Calculated properties

The band of the bend of OH bonded to Si (mixed with the motion of the slab's own bonds; the higher in wavenumber of 2 such; one mode per cell) at the reacting site before the step O-H* + SiMe3Cl → O-SiMe2Cl* + CH4 on amorphous SiO₂ with 4.1 OH/nm² (1.5 nm² cell) was studied in PBEsol (remark: not checked against measurements; one small patch, and a learned potential made the glass; less sure, as it couples to atoms that were held), where its IR intensity per cell with the field normal to the surface equals 76 km/mol.